rhombohedral SmSI (0001) with a cubic BAs (111)B overlayer was studied in r2SCAN+rVV10 with HSE06 band edges (remark: 4f levels left out), where its valence offset (film less substrate) equals 1.14 eV and its conduction offset (film less substrate) equals -0.282 eV. In0.5Ga0.5Sb/In0.375Al0.625Sb on In0.375Al0.625Sb(001) was studied in HSE06 + spin-orbit coupling, where its electron barrier from the first layer into the second equals 0.687 eV, its hole barrier from the first layer into the second equals 0.288 eV and its computed second layer's gap equals 1.23 eV. Within a dielectric-dependent hybrid + spin-orbit coupling, the SrHf0.25Zr0.75O3/Ca0.5Ba0.5ZrO3 heterojunction (substrate: Ca0.5Pb0.5HfO3(001)) is found to have a hole barrier from the first layer into the second of 0.0271 eV, a computed first layer's gap of 6.01 eV and a computed second layer's gap of 5.54 eV. Within HSE06, wurtzite-derived Zn2PN3 is found to have a least vertical distance from the electrons' band to the next, near its edge, in HSE06, up to 5 eV of 1.89 eV. a film of Cr (110) on ScPO4 (100) was studied in r2SCAN+rVV10 with HSE06 band edges, where its electron barrier equals 2.05 eV. Within r2SCAN+rVV10, a bcc Nb (110)/orthorhombic NiFe2O4 (100) [spinel (110)] stack (remark: this method failed a lab check: work of separation) is found to have a work of separation of 3.73 J/m². Within r2SCAN+rVV10 with HSE06 band edges, cubic Cs2SnCl6 (110) with a cuprite Cu2O (110) overlayer is found to have a valence offset (film less substrate) of 1.95 eV and a conduction offset (film less substrate) of -0.0217 eV. Cmcm TaB(001) on Fm-3m GeTe(100) was studied in r2SCAN+rVV10 (remark: this method failed a lab check: work of separation), where its work of separation equals 2.58 J/m². Within r2SCAN+rVV10 with HSE06 band edges, monoclinic TaSe3 (001) on top of tetragonal HfO2 (100), coincidence cell 3 (remark: this method failed a lab check: a barrier's change between two metals on one substrate) is found to have an electron barrier of 4.76 eV and a hole barrier of 1.54 eV. the 2D heterostructure PbO/SnS was studied in r2SCAN+rVV10, where its binding energy equals 14.8 meV/Å², its spacing equals 3.57 Å and its interface dipole equals -0.224 eV. Within r2SCAN+rVV10, I4/mmm Ba2PbO4(001) on F-43m CdSe(100) is found to have a work of separation of 0.821 J/m², a shortest distance across of 2.17 Å and an interface dipole of -1.77 eV. a film of Ir (111) on Zr-ended SrZrO3 (101) was studied in r2SCAN+rVV10 (remark: this method failed a lab check: a work of adhesion's change between two substrates), where its work of separation equals 1.53 J/m², its work of adhesion (at most twice the metal's surface energy) equals 1.53 J/m² and its contact angle equals 118 degrees. a tetragonal CdZnTe2 (112) [zincblende (110)]/cubic Y2O3 (110) stack was studied in r2SCAN+rVV10, where its work of separation equals 0.559 J/m², its shortest distance across equals 1.97 Å and its interface dipole equals 1.75 eV. bilayer Bi2SeS2 was studied in r2SCAN+rVV10, where its normal stiffness equals 38.8 GPa/nm, its shear stiffness equals 17.3 GPa/nm and its gap between the layers' outermost nuclei equals 2.75 Å. the SrGe0.5Hf0.5O3/LaAlO3 heterojunction (substrate: LSAT(001)) was studied in a dielectric-dependent hybrid + spin-orbit coupling (remark: this method failed a lab check: barrier for electrons), where its electron barrier from the first layer into the second equals -1.32 eV. the 2D heterostructure BiOCl/InSe was studied in r2SCAN+rVV10 with HSE06 band edges (remark: this method failed a lab check: barrier for holes), where its hole barrier from the lower sheet into the upper equals 1.71 eV. monolayer Sb2Te3 on Au(111) was studied in r2SCAN+rVV10, where its unrelaxed work of separation equals 0.763 J/m², its spacing equals 2.71 Å, its work function of the contact equals 5.35 eV and its change of vacuum level on adding the sheet equals -0.925 eV. orthorhombic Ti4ZnN2 in Cmcm, orthorhombic was studied in r²SCAN, where its density equals 5.51 g/cm³, its energy above competing phases equals 16 meV/atom, its cohesive energy equals 5.54 eV/atom and its states at Fermi level equals 0.34 per eV per atom. Within r2SCAN+rVV10 with HSE06 band edges, face-centered cubic Ag (100) on top of rhombohedral Ba3Nb2O8 (01-15), coincidence cell 4 (remark: this method failed a lab check: a barrier's change between two metals on one substrate) is found to have an electron barrier of 2.03 eV and a hole barrier of 4.16 eV. Within r2SCAN+rVV10, an orthorhombic Ba2ZnAs2 (110)/tetragonal CaMoO4 (112) stack is found to have a work of separation of 0.579 J/m², a shortest distance across of 2.69 Å and an interface dipole of -1.47 eV. Within r2SCAN+rVV10, a cubic TiN (100)/tetragonal SnF4 (001) stack (remark: this method failed a lab check: work of separation) is found to have a work of separation of 1.29 J/m². Pnma NiGe(101) on P41212 TeO2(110) was studied in r2SCAN+rVV10 with HSE06 band edges (remark: this method failed a lab check: a barrier's change between two metals on one substrate), where its electron barrier equals 2.12 eV and its hole barrier equals 2.01 eV. cubic InP (110) with a cubic Cu3VS4 (110) overlayer was studied in r2SCAN+rVV10 with HSE06 band edges, where its valence offset (film less substrate) equals -0.196 eV and its conduction offset (film less substrate) equals 0.424 eV. Within r2SCAN+rVV10, a cubic PbS (110)/orthorhombic Si2CN4 (100) stack is found to have a work of separation of 0.748 J/m², a shortest distance across of 2.14 Å and an interface dipole of -0.989 eV.